Calculated properties

| Crystal | System | Theory | Remark | Bader charge on O in the ground state [e] | QTAIM charge of O in the presence of the core hole, including the hole's charge [e] |
|---|---|---|---|---|---|
| clean monoclinic HfO2(001) surface | surface O atom (bonded to 2 Hf, and to Al of the adsorbate; 0.1 Å above the adsorbate-free surface's top heavy atom) beside intact adsorbed AlMe2Cl, coverage 0.95 per nm² | r2SCAN on r2SCAN+rVV10 geometries | the surface is metastable, as it has a lower form; a bond of the surface opens | -1.45 | -0.86 |
| hydroxyl-covered wurtzite-type ZnO(0001) bearing 5.6 bridge-bonded OH groups per square nanometer | surface O atom (bonded to Zn, and to Si of the adsorbate; accepting an H bond from O; 0.6 Å above the adsorbate-free surface's top heavy atom) beside reacted SiH4 (split into SiH3 (on O) and H (on Zn)), coverage 0.92 per nm² | r2SCAN on r2SCAN+rVV10 geometries | the slab has an unscreened polarization field; other products may be lower | -1.50 | -0.87 |